Calculated properties

InP(110) clean surface, reaction Ga(C2H5)3(g) → Ga(C2H5)2* + C2H5* (dissociative adsorption; Ga(C2H5)2 goes to the P atom and C2H5 to the In atom) at two top atoms that surface each other across a trough (bare In and bare P), 1.47 nm² slab cell
functional: r²SCAN+rVV10
R(Ga-P) in the transition-state geometry, new bond: 2.46 Å
R(C-In) in the transition-state geometry, new bond: 2.41 Å
TS bond length of the Ga–C bond that is cleaved: 2.21 Å
lower bound on the imaginary frequency of the transition state: 240 cm-1